With DD-PBE0 on HSE06 geometries, we obtain for a nitrogen monovacancy in AlN (charge -2, spin 1/2, about Cs symmetry, nucleus: Al with 3 N at 1.95 to 1.96 Å, 2.69 Å from the atom with the most spin, mean of 2 alike) (remark: the isotropic part lacks core polarization) an isotropic hyperfine parameter a for ²⁷Al of 315 MHz and a ²⁷Al anisotropic hyperfine constant b (A∥ = a + 2b) of 20.1 MHz.
Calculations on an interstitial nitrogen atom in alpha-Al₂O₃ in R-3c, No. 167 (charge 0, spin 1/2, about C1 symmetry, nucleus: Al with 5 O at 1.83 to 2.08 Å and 1 N at 1.92 Å, 1.92 Å from the atom with the most spin) with r²SCAN on HSE06 geometries (remark: the isotropic part lacks core polarization) yield an isotropic hyperfine parameter a for ²⁷Al of -18.6 MHz and a ²⁷Al anisotropic hyperfine constant b (A∥ = a + 2b) of 0.61 MHz.